First-principles data

diffusion of the interstitial N along the Σ3 (112)[1-10] symmetric tilt grain boundary in CsCl-type RhAl was studied in GGA-PBEsol (remark: not checked against measurements), where its segregation energy of the defect from the RhAl lattice interior (negative = trapped at the boundary) equals -1.99 eV.